DFT results

Compound	Symmetry	Theory	Result
Y2Ag5Al5	Pmmm	r²SCAN	ratio of absorption cross-section to particle volume for a small sphere suspended in water at wavelengths of 400 to 700 nm 13 μm²/μm³; ratio of absorption cross-section to particle volume for a small sphere suspended in water at wavelengths of 700 to 1350 nm 7.2 μm²/μm³
TlAl(CO3)2	No. 148	r²SCAN	average Bader charge of Tl 0.86 e; average Bader charge of Al 2.62 e; average Bader charge of C 2.40 e; average Bader charge of O -1.38 e
Ba4SrLa3Te8 (barium strontium lanthanum telluride)	No. 166	r2SCAN+rVV10	⟨V_Bader⟩(Ba) 29.4 Å3; ⟨V_Bader⟩(Sr) 20.4 Å3; ⟨V_Bader⟩(La) 25.2 Å3; ⟨V_Bader⟩(Te) 49.5 Å3
CsH3Se2O8	No. 14	r²SCAN	energy above the hull (EAH) 0.0 meV/atom; E_coh per atom 3.52 eV atom⁻¹; D_calc 3.28 g/cm³
Ca2Au5Si3 (calcium gold silicide)	No. 36	r²SCAN	volume per atom 19.1 Å³/atom
Y4Ni2In5 intermetallic	No. 10	r²SCAN	calculated VBM–CBM gap 0.00 eV
Co5Zn2GaB2 (cobalt zinc gallium boride)	No. 127	r²SCAN	NN Co–B separation 1.97 Å; NN Co–Ga separation 2.40 Å; NN Zn–B separation 2.43 Å
C14H15N5S	No. 2	r2SCAN+rVV10	calculated minimum direct energy gap 1.72 eV